DFT results

- thermal ALD of Ir on Ir(211) using CpIr(COD) and H2O, doses: 10 Pa for 2 s then 100 Pa for 10 s, with 5 s purges, cod: 1,5-cyclooctadiene: a mean-field microkinetic model on optB88-vdW//rev-vdW-DF2 (worse than guessing on published processes) (remark: this model missed its lab check; every site acts as a step edge in the model; the model has no sink for the precursor's carbon, so any that stays limits growth; self-limited growth) net Ir growth per cycle (300 °C) 1.6 atoms/nm², net Ir growth per cycle (400 °C) 1.7 atoms/nm²
- Ir(Me-amd)(CO)2/purge/SiH3Cl/purge thermal ALD process for IrSi on IrSi(011) (Si termination, axes b < a < c), doses: 10 Pa for 2 s then 100 Pa for 10 s, with 5 s purges, Me-amd: N,N'-dimethylacetamidinate: a mean-field microkinetic model on rev-vdW-DF2 (worse than guessing on published processes) (remark: this model missed its lab check; growth from the precursor alone may be false; the precursor already loosens a ligand as it lands; the model has no sink for the precursor's carbon, so any that stays limits growth; some by-products' volatility is assumed; no growth of IrSi, with solid C favoured; that may be false, as this functional puts deposition too far uphill; not yet steady) net Ir growth per cycle (100 °C) 0.00 atoms/nm², net Si growth per cycle (100 °C) 0.018 atoms/nm²